{"formula": "monoclinic HfO₂(010) sandwiched between TiN(001) electrodes", "case": "interstitial F (2.0 Å into the monoclinic HfO2(010) from the electrode's outer plane; nearest its centre are F at 0.0 Å, Hf at 2.1 Å and Ti at 2.2 Å) in a stack", "xc": "PBEsol on r2SCAN geometries", "remark": "atoms' shifts narrowly missed their lab check; one small model of the interface; the stack has a lower, rebuilt form; includes a wider rearrangement of the stack; atoms move off their sites", "initial-state Hf 4f binding-energy shift caused by the defect (one atom 2.1 Å from the defect's centre) [eV]": 0.82, "initial-state Ti 2p binding-energy shift caused by the defect (one atom 2.2 Å from the defect's centre) [eV]": -0.09, "initial-state Hf 4f binding-energy shift caused by the defect (one atom 2.3 Å from the defect's centre) [eV]": 0.16, "initial-state O 1s binding-energy shift caused by the defect (one atom 2.5 Å from the defect's centre) [eV]": 0.23, "initial-state O 1s binding-energy shift caused by the defect (one atom 2.6 Å from the defect's centre) [eV]": -0.30, "initial-state N 1s binding-energy shift caused by the defect (one atom 2.8 Å from the defect's centre) [eV]": 0.05}